AM05 run on KTlAu2Te2 (P-3m1), neutral interstitial potassium, 24-atom supercell, referenced to the pure elements (remark: doubtful: it includes the strain energy of another functional's geometry) finished: energy of formation = 0.3 eV
optPBE-vdW run on Si2Se, neutral Se-on-Si antisite (next to 2 Se and 2 Si) in a sheet, 24-atom cell, Se-rich (remark: doubtful: it includes the strain energy of another functional's geometry) finished: energy of formation = 1.7 eV
r2SCAN+SOC run on Mg2Pb2S3Se (Pm), neutral copper interstitial, 32-atom supercell, referenced to the pure elements (remark: doubtful: it includes the strain energy of another functional's geometry) finished: energy of formation = 1.7 eV
MACE-MPA-0 (machine-learned potential) run on NaCaLuH6 (P-6), neutral He interstitial, 27-atom cell, from the pure elements finished: energy of formation = 0.2 eV
LDA run on La2Cu2GeSn (P-6m2), neutral germanium on the tin site, 24-atom supercell, referenced to the pure elements (remark: doubtful: it includes the strain energy of another functional's geometry) finished: energy of formation = 0.0 eV
optPBE-vdW run on In5GaAs4Sb2 (Pmm2), neutral arsenic monovacancy (site 2 of 4), 24-atom supercell, referenced to the pure elements (remark: doubtful: it includes the strain energy of another functional's geometry) finished: energy of formation = 1.9 eV
PET-OMAD-S (machine-learned potential) run on In2Ga2S3Se3 (R3), neutral sulfur monovacancy, 40-atom supercell, referenced to the pure elements finished: energy of formation = 1.7 eV
optB88-vdW run on Sr2Ag4In3Al (P-4m2), neutral aluminum on the silver site (site 3 of 3), 30-atom supercell, referenced to the pure elements (remark: doubtful: it includes the strain energy of another functional's geometry) finished: energy of formation = -0.1 eV
PBEsol run on Sr2Au3AgGa4 (P-4m2), neutral Sr vacancy, 30-atom cell, from the pure elements finished: energy of formation = 3.4 eV
SevenNet-0 (machine-learned potential) run on Ca6ZrSe8 (Fm-3m), neutral selenium monovacancy (5-fold site), 30-atom supercell, referenced to the pure elements finished: energy of formation = 2.8 eV
HSE06 run on CdZn2Se3 (I-4m2), neutral selenium monovacancy (next to 2 Cd and 2 Zn), 30-atom supercell, referenced to the pure elements finished: energy of formation = 2.9 eV
PBEsol run on TiPdAl (P6_3/mmc), neutral titanium on the palladium site, 36-atom supercell, referenced to the pure elements finished: energy of formation = 1.4 eV
r2SCAN+SOC run on Sc5Sn2Sb (I4/mcm), neutral antimony on the scandium site (14-fold site), 32-atom supercell, referenced to the pure elements (remark: doubtful: it includes the strain energy of another functional's geometry) finished: energy of formation = 1.9 eV
r²SCAN run on Fr4ClBr3 (Pm-3m), neutral Br interstitial, 32-atom cell, from the pure elements finished: energy of formation = 1.1 eV
PBEsol run on Pt2AgTe3 (P-3m1), neutral Te-on-Pt antisite (next to 2 Ag and 4 Te), 36-atom cell, from the pure elements finished: energy of formation = 1.0 eV
rev-vdW-DF2 run on ZrNbTi6Si8 (P2/m), neutral titanium monovacancy (site 4 of 4), 32-atom supercell, referenced to the pure elements (remark: doubtful: it includes the strain energy of another functional's geometry) finished: energy of formation = 1.9 eV
PBEsol run on Ta2Nb2W7Mo (P3m1), neutral tungsten monovacancy (next to 4 Ta and 4 W), 36-atom supercell, referenced to the pure elements finished: energy of formation = 4.1 eV
PET-OMat-S (machine-learned potential) run on ScRh2NiB (P4/mmm), neutral nickel monovacancy, 30-atom supercell, referenced to the pure elements finished: energy of formation = 1.0 eV
r2SCAN+SOC run on Zr2AuAg (P4/mmm), neutral zirconium monovacancy, 32-atom supercell, referenced to the pure elements finished: energy of formation = 1.7 eV
BEEF-vdW run on In3GaAl4N8 (P-4), neutral nitrogen monovacancy (next to 2 Al, 1 Ga and 1 In), 32-atom supercell, referenced to the pure elements (remark: doubtful: it includes the strain energy of another functional's geometry) finished: energy of formation = 3.5 eV
SevenNet-l3i5 (machine-learned potential) run on YbCuAl2 (C2/m), neutral Al vacancy, 36-atom cell, from the pure elements finished: energy of formation = 1.3 eV
PBEsol run on gunningite (H2ZnSO5), neutral hydrogen monovacancy, 36-atom supercell, referenced to the pure elements finished: energy of formation = 3.3 eV
optPBE-vdW run on Zr4CoPd (P4/mcc), neutral palladium monovacancy, 24-atom supercell, referenced to the pure elements (remark: doubtful: it includes the strain energy of another functional's geometry) finished: energy of formation = 2.4 eV
r²SCAN run on CdHgZnTe3 (P3m1), neutral Te vacancy (site 6 of 6), 36-atom cell, from the pure elements finished: energy of formation = 2.3 eV
PBEsol run on MgY3C (Pm-3m), neutral carbon monovacancy, 40-atom supercell, referenced to the pure elements finished: energy of formation = 0.9 eV
r²SCAN run on CaPbTi2O6 (P4mm), neutral calcium on the titanium site (site 2 of 2), 40-atom supercell, referenced to the pure elements (remark: doubtful) finished: energy of formation = 7.0 eV
vdW-DF run on Y2InAlN4 (Pm), neutral nitrogen monovacancy (site 4 of 4), 32-atom supercell, referenced to the pure elements (remark: doubtful: it includes the strain energy of another functional's geometry) finished: energy of formation = 2.2 eV
r²SCAN run on ZnBi2MnO6 (R3), neutral hydrogen interstitial, 30-atom supercell, referenced to the pure elements finished: energy of formation = 0.3 eV
HSE06 run on Sc9Al3N2 (P-3m1), neutral scandium monovacancy (13-fold site), 28-atom supercell, referenced to the pure elements (remark: doubtful: it includes the strain energy of another functional's geometry) finished: energy of formation = 1.8 eV
SCAN+rVV10 run on Ag5InF8 (I-4), neutral interstitial fluorine, 28-atom supercell, referenced to the pure elements (remark: doubtful: it includes the strain energy of another functional's geometry) finished: energy of formation = -1.0 eV
HSE06 run on HfTiSi4 (Pmma), neutral silicon monovacancy (site 1 of 4), 48-atom supercell, referenced to the pure elements (remark: doubtful: it includes the strain energy of another functional's geometry) finished: energy of formation = 0.6 eV
PET-OMat-S (machine-learned potential) run on NaCr5Se8 (C2/m), neutral Se vacancy (site 1 of 4), 28-atom cell, from the pure elements finished: energy of formation = 2.3 eV